Formula, Space group, Case, Method, Remark, Result
"In-Ga-Zn oxide (amorphous, 1:1:4 metal atomic ratio)", -, "In atom (neighbours O at 2.12, 2.13, 2.14, 2.22 and 2.37 Å; nearest metal Zn at 3.27 Å), quenched structure 3, no defects", LAK ΔSCF on r²SCAN geometries, not checked against measurements; a learned potential made the glass, In 3d XPS binding energy shift vs. the mean over In atoms in the defect-free film 0.31 eV
H-covered InN(0001)-(2×2) surface with N adatoms, -, "reaction H(g) + H* → H2(g) (abstraction by a radical) at a surface N adatom, surface cell area 1.30 nm²", r²SCAN+rVV10, this method missed its lab check on barriers, "Ea from the adsorbed state 0.23 eV; TS energy vs. separated reactants 0.17 eV; reverse barrier from the adsorbed products 0.13 eV; ΔE‡_overall, largest rise from any state to a subsequent one, desorption step included 0.23 eV"
amorphous In-Zn-O with In:Zn = 1:3, -, "Zn atom (neighbours O at 1.90, 1.95, 2.03 and 2.14 Å; H at 2.02 Å; nearest metal Zn at 2.83 Å; 2.02 Å from the defect) at interstitial H (charge 0; as H on metal; nearest metals Zn at 1.7 Å, Zn at 2.0 Å, Zn at 2.0 Å, Zn at 2.7 Å and Zn at 3.1 Å)", DFT-r2SCAN, a learned potential made the glass; the structure isn't a minimum in HSE06; the isotropic part lacks core polarization; this form is never the stable one in HSE06, ⁶⁷Zn isotropic hyperfine parameter A_iso -21.0 MHz; smallest-magnitude principal value of the ⁶⁷Zn hyperfine tensor -18.4 MHz; intermediate-magnitude principal component of the zinc-67 hyperfine interaction -19.8 MHz; largest-magnitude ⁶⁷Zn A-tensor principal component -24.7 MHz
"InGaZnO4 (amorphous, low density, 5.24 g/cm³)", -, metal atom (of those within 4 Å) whose 1s level changes most at interstitial H (charge +1), r²SCAN ΔSCF, "not checked against measurements; a learned potential made the glass; without the cell's charged background, about 0.2 eV higher per unit of positive charge; some sites aren't minima in HSE06", "site-averaged Ga 2p CLS (11 Ga sites, site BE minus mean Ga BE in the defect-free film) 0.25 eV; Ga 2p CLS (min. of 11 Ga sites, site BE minus average Ga BE in the defect-free film) -0.03 eV; Ga 2p BE shift vs. the defect-free film's Ga mean (highest of 11 sites occupied by Ga) 0.63 eV"
gas-phase electron-impact dissociative ionization e + AsO2H → AsO2⁺ + H + 2e, -, -, ωB97M-V//ωB97X-D3(BJ), not checked against measurements, reaction threshold energy from thermochemistry at 0 K 12.90 eV
Si-terminated Mo5Si3(110) with an adlayer of CH, -, 1.01 nm² surface supercell, optB88-vdW//rev-vdW-DF2, not checked against measurements, "E_f per adsorbate at 1.0 nm⁻² (average, referenced to CH4(g) and H2(g)) 0.96 eV; E_f per adsorbate at 4.0 nm⁻² (average, referenced to CH4(g) and H2(g)) 0.99 eV; E_f per adsorbate at 6.0 nm⁻² (average, referenced to CH4(g) and H2(g)) 1.03 eV; E_f per adsorbate at 8.0 nm⁻² (average, referenced to CH4(g) and H2(g)) 1.20 eV"
Ni, Fm-3m, "interstitial H at the 1/2⟨110⟩ edge dislocation, Burgers vector 1/2⟨110⟩, line along ⟨112⟩, glide plane (111), one defect per 8.7 Å of line", r²SCAN on RPBE geometries, "this method missed its lab check; may be wrong, to judge by measurements", "defect–dislocation binding energy, positive for attraction 0.16 eV"
a free-standing (0001) film of 4 cation layers cut from wurtzite (P63mc) GaN, -, "bare, faces named by its polarization as cut", r²SCAN+rVV10, "this method missed its lab check; the film left that phase as it relaxed, and what it became depends on the search", "relaxation of the metal-layer spacing d_1,2 compared with the bulk crystal (first layer on the positive side of the polarization) -5.8 %; relaxation of the metal-layer spacing d_2,3 compared with the bulk crystal (first layer on the positive side of the polarization) -2.1 %; relaxation of the metal-layer spacing d_3,4 compared with the bulk crystal (first layer on the positive side of the polarization) -5.7 %"
dissociative electron attachment to gas-phase W(C6H6) giving W⁻ + C6H6, -, -, CCSD(T)//ωB97X-D3(BJ), not checked against measurements; some of this molecule's thresholds have a large triples correction; a ground state's spin is unsure, reaction threshold energy from thermochemistry at 0 K 1.05 eV
gaseous GaMe(AsH3), -, name: (arsine)(methyl)gallium, CCSD(T)//ωB97X-D3(BJ), not checked against measurements, first vertical ionization energy 7.53 eV; adiabatic ionization energy 7.13 eV
H2S adsorbed on bare C54-TiSi2(001), -, "coverage 0.64 per nm², intact", RPBE, "not checked against measurements; the thin slab distorts; the surface is metastable, as it has a lower form; at best metastable, as a reacted form is lower in r2SCAN+rVV10", E_ads (negative for stable adsorption) -0.43 eV
Pt(111) with 0.9 Cl per nm² on its terrace, -, "etch step *PtCl2 + *Cl → PtCl3(g) (the Pt is an adatom, and takes Cl from the terrace), 1.07 nm² cell", r²SCAN+rVV10, not checked against measurements; a higher saddle may lie on the way; its electronic state is in doubt, activation barrier 0.65 eV; reverse barrier from the adsorbed products 0.53 eV
beta-silicon nitride, -, "Mg–P defect pair (Mg_Si–P_Si), charge -1, atom: Mg with 4 N at 1.93 to 1.98 Å, part of the defect", HSE06 ΔSCF on r²SCAN geometries, "such values missed their lab check, which had only other elements; the frozen core may make Mg's shifts 10 to 20% too large", ΔEB(Mg 2p) relative to Mg_Si (q = -2) 0.73 eV
rock-salt magnesium oxide, -, vanadium on the Mg site, DFT-r2SCAN, -, "N_unpaired (q = +3) 0.0; N_unpaired (q = +2) 1; N_unpaired (q = +1) 2; N_unpaired (q = 0) 3; local magnetic moment on the V atom in charge state +2, within its PAW sphere 0.97 μ_B; local magnetic moment on the V atom in charge state +1, within its PAW sphere 1.83 μ_B"
gaseous tetrakis(trifluorophosphine)nickel (Ni(PF3)4), -, "Ni atom (bonded to 4 P), isolated-molecule calculation", PBEsol ΔSCF on r²SCAN+rVV10 geometries, "its lab check passed, but lacked some of these elements; less sure for a transition metal in a compound", Ni 2p3/2 core-level shift with respect to Ni bound to 4 C atoms in gaseous Ni(CO)4 0.06 eV
dissociation of adsorbed CH3CH(CH3)CH(CH3)CH3 into adsorbed CH3CH(CH3)C(CH3)CH3 and H on Ru(10-11), -, -, r²SCAN+rVV10//rev-vdW-DF2, the same calculation in rev-vdW-DF2 missed its lab check, Ea from the adsorbed reactant 0.76 eV; apparent activation energy relative to the gas-phase reactant -0.20 eV
rutile SnO2, P42/mnm, "Zr on Sn's site, charge 0, atom: O with 2 Sn at 2.05 to 2.07 Å and 1 Zr at 2.09 Å, 2.1 Å from the defect", PBEsol ΔSCF on r²SCAN geometries, such values missed their lab check, ΔEB(O 1s) relative to the perfect crystal -0.17 eV
diamond cubic silicon, Fd-3m, "Se–vacancy defect pair (Se_Si–V_Si), charge +1, spin 1/2, about Cs symmetry, nucleus: Si with 3 Si at 2.34 Å, with the most spin", r²SCAN on HSE06 geometries, the isotropic part lacks core polarization, isotropic hyperfine constant a(²⁹Si) -325 MHz; ²⁹Si dipolar hyperfine coupling T (A∥ = a_iso + 2T) -55.6 MHz
gaseous ZnH(NHtBu), -, name: (tert-butylamido)hydridozinc, B2GP-PLYP-D3(BJ)//ωB97X-D3(BJ), not checked against measurements; the ion is at best metastable, AEA -0.36 eV; anion vertical electron detachment energy (VEDE) 0.44 eV
single F atom adsorbed on Cu(110), -, -, RPBE, the same calculation in r2SCAN+rVV10 missed its lab check on barriers, lowest-barrier direction's hop activation energy 0.378 eV
SrTiO3 perovskite (2 Gd_Sr + 1 Sr vacancy per 8 f.u.), -, "lowest arrangement found, stress-free, space group Pmm2, pseudocubic axes a ≤ b ≤ c, single domain at 0 K and fixed strain", DFT-PBEsol, "the same calculation in r2SCAN+rVV10 missed its lab check; the cell is polar, so this may be a frozen ferroelectric's response; omits the quantum motion that keeps real SrTiO3 non-polar", mean zero-frequency dielectric permittivity ε(0) 67.1; a-axis static dielectric constant 85.4; static relative permittivity along the b axis 91.0; static εr along c 24.8
amorphous In-Ga-Zn oxide (In:Ga:Zn = 10:1:1), -, "O atom (bonded to 3 In at 2.03 to 2.12 Å), defect-free, quenched sample 3", r²SCAN with semicore states, such values missed their lab check; a learned potential made the glass, C_Q (e²qQ/h) of ¹⁷O -2.83 MHz
"methylated amorphous SiO2 (a model of SiOCH), with 2.8 Si-CH3 and 1.4 OH per nm²", -, "reaction O-H* + Ru(tmm)(CO)3 → O-Ru(CO)3(tmm·H)* (Ru(tmm)(CO)3 = tricarbonyl(trimethylenemethane)ruthenium) at a full inhibitor layer of 1,3-dimethylimidazol-2-ylidene (bound by IMe + H* → C5H9N2*; 0.7 per nm²), 1.45 nm² cell", r²SCAN+rVV10, "not checked against measurements; from a constrained structure, not a true saddle; one patch of a glass that a learned potential made; the slab may have a lower form; the true top may be higher", "apparent activation energy relative to the separated reactants 0.44 eV; activation barrier relative to the adsorbed state 0.99 eV; change in transition-state energy due to the inhibitor (inhibited − uninhibited, most favorable site on each) -0.02 eV"
electron attachment to an isolated TeH(CF3) molecule with dissociation into neutral TeH and the CF3⁻ anion, -, -, ωB97M-V//ωB97X-D3(BJ), not checked against measurements, reaction threshold energy from thermochemistry at 0 K 0.35 eV